Calculated properties

compound & case & theory & remark & result \\
\hline
cyclic surface species [C(C(CH₂)(CH₃))CHCHC(CH₂)CHCH] on Ru(0001) & - & rev-vdW-DF2 & - & total net Bader charge summed over the adsorbate atoms -0.77 e; work-function difference between the surface with and without the adsorbate, one adsorbate per 1.59 nm² -0.97 eV; wavenumber of the stiffest harmonic adsorbate mode 3087 1/cm \\
Ir(acac)3 adsorbed on Ir(111) precovered with 23.6 B per nm² & 1.61 nm² cell, acac: acetylacetonate & rev-vdW-DF2 & the search may have missed a lower arrangement of the layer & total net Bader charge summed over the adsorbate atoms 0.11 e; work function shift upon adsorption -1.52 eV; wavenumber of the stiffest harmonic adsorbate mode 3111 1/cm \\